Computed values

Q: What does MACE-MPA-0 (machine-learned potential) give for rhombohedral barium titanate (R3m, no. 160) ((11-20)-plane biaxial strain: +1.6%, cell clamped out of plane)?
A: The strain energy per atom is 4.954 meV atom⁻¹ and the average in-plane stress (tensile positive) is 3.456 GPa.

Task: estimate the DFT-PBEsol result for Zr3C (C2/m, no. 12).
Answer: mean atomic volume 18.6 A^3/atom